Calculated properties

Formula, Symmetry, Method, Remark, Result, expt.
yttrium oxyborate (Y3BO6), Cmc21, DFT-r2SCAN, -, ε_∞ 3.76; ε_0 − ε_∞ 10.6; n 1.94; optical birefringence 0.036; reflectivity below the band gap 0.102; clamped-ion polarisability 13.9 Å³ per formula unit, -
cubic perovskite cesium strontium trifluoride, -, DFT-HSE06, -, ε_∞ 2.11; n 1.45; optical birefringence 0.000; reflectivity below the band gap 0.034; clamped-ion polarisability 6.96 Å³ per formula unit, -
Ca2ScSbO6, P21/c, DFT-HSE06, -, ε_∞ 3.68; n 1.92; optical birefringence 0.010; reflectivity below the band gap 0.099; clamped-ion polarisability 13.7 Å³ per formula unit, -
NaSmS2, R-3m, DFT-r2SCAN, -, ε_∞ 4.90; ε_0 − ε_∞ 8.76; n 2.21; optical birefringence 0.282; reflectivity below the band gap 0.143; clamped-ion polarisability 12.8 Å³ per formula unit, -
NiCoTeO6, P42nm, PBEsol+U, -, ε_∞ 12.0; ε_0 − ε_∞ 8.87; n 3.46; optical birefringence 0.110; reflectivity below the band gap 0.304; clamped-ion polarisability 17.0 Å³ per formula unit, -
PtInF6, P-1, DFT-HSE06, -, ε_∞ 2.69; n 1.64; optical birefringence 0.073; reflectivity below the band gap 0.059; clamped-ion polarisability 9.53 Å³ per formula unit, -
α-PbBiVO5, -, DFT-r2SCAN, -, ε_∞ 4.84; ε_0 − ε_∞ 18.8; n 2.20; optical birefringence 0.125; reflectivity below the band gap 0.141; clamped-ion polarisability 17.3 Å³ per formula unit, -
CsHoS2, R-3m, DFT-HSE06, -, ε_∞ 4.53; n 2.13; optical birefringence 0.108; reflectivity below the band gap 0.130; clamped-ion polarisability 14.6 Å³ per formula unit, -
GaAl2Sb3, Cc, r2SCAN and r2SCAN+rVV10, -, ε_∞ 11.5; ε_0 − ε_∞ 1.28; n 3.39; optical birefringence 0.009; reflectivity below the band gap 0.296; clamped-ion polarisability 32.2 Å³ per formula unit, -
Ca2(AsO4)Cl, Pbcm, DFT-HSE06, -, ε_∞ 2.91; n 1.71; optical birefringence 0.022; reflectivity below the band gap 0.068; clamped-ion polarisability 11.5 Å³ per formula unit, -
MgNb4O10, P1, DFT-r2SCAN, -, ε_∞ 8.60; ε_0 − ε_∞ 19.9; n 2.93; optical birefringence 0.828; reflectivity below the band gap 0.241; clamped-ion polarisability 30.3 Å³ per formula unit, -
Sr2PO3N, Pnma, DFT-r2SCAN, has imaginary modes, ε_∞ 3.34; n 1.83; optical birefringence 0.032; reflectivity below the band gap 0.086; clamped-ion polarisability 10.2 Å³ per formula unit; highest longitudinal-optic (LO) polar mode frequency 1141 cm^-1, -
Pb2MnV2O8(OH), P21/m, DFT-HSE06, -, ε_∞ 4.68; n 2.16; optical birefringence 0.149; reflectivity below the band gap 0.135; clamped-ion polarisability 25.6 Å³ per formula unit, -
B-type scandium(III) oxide, C2/m, DFT-HSE06, -, ε_∞ 4.24; n 2.06; optical birefringence 0.044; reflectivity below the band gap 0.120; clamped-ion polarisability 6.87 Å³ per formula unit, "Sc2O3 (Ia-3): electronic permittivity 3.96 (square of refractive index), refractive index 1.88 (at 550 nm)"
CuInSiTe4, I-4, DFT-HSE06, -, ε_∞ 8.76; n 2.96; optical birefringence 0.005; reflectivity below the band gap 0.245; clamped-ion polarisability 37.2 Å³ per formula unit, -
Ag2CuFeF7, C2/c, DFT-HSE06, -, ε_∞ 2.70; n 1.64; optical birefringence 0.054; reflectivity below the band gap 0.059; clamped-ion polarisability 12.7 Å³ per formula unit, -
Ta(NH3)3F5, P21/c, r2SCAN and r2SCAN+rVV10, -, ε_∞ 2.48; ε_0 − ε_∞ 2.24; n 1.57; optical birefringence 0.034; reflectivity below the band gap 0.050; clamped-ion polarisability 11.5 Å³ per formula unit, -
Bi3Zn2Ta3O14, R-3m, DFT-HSE06, -, ε_∞ 5.47; n 2.34; optical birefringence 0.076; reflectivity below the band gap 0.161; clamped-ion polarisability 40.4 Å³ per formula unit, -
lithium cobalt(II) phosphate (LiCoPO4), Pnma, DFT-HSE06, -, ε_∞ 2.93; n 1.71; optical birefringence 0.011; reflectivity below the band gap 0.069; clamped-ion polarisability 6.63 Å³ per formula unit, -
Mg2VO4, I41/amd, DFT-HSE06, -, ε_∞ 3.64; n 1.91; optical birefringence 0.018; reflectivity below the band gap 0.097; clamped-ion polarisability 8.06 Å³ per formula unit, -
Zn3P2S8, P-4n2, DFT-r2SCAN, -, ε_∞ 5.21; ε_0 − ε_∞ 3.21; n 2.28; optical birefringence 0.039; reflectivity below the band gap 0.153; clamped-ion polarisability 38.9 Å³ per formula unit, -
ZnGaPS, R3m, DFT-r2SCAN, -, ε_∞ 7.25; ε_0 − ε_∞ 2.81; n 2.69; optical birefringence 0.061; reflectivity below the band gap 0.210; clamped-ion polarisability 12.9 Å³ per formula unit, -
K2S2O7, C2/c, DFT-HSE06, -, ε_∞ 2.22; n 1.49; optical birefringence 0.037; reflectivity below the band gap 0.039; clamped-ion polarisability 11.3 Å³ per formula unit, -
CoAl3O6, R3, r2SCAN+U, -, ε_∞ 4.02; ε_0 − ε_∞ 5.59; n 2.01; optical birefringence 0.007; reflectivity below the band gap 0.112; clamped-ion polarisability 10.2 Å³ per formula unit, -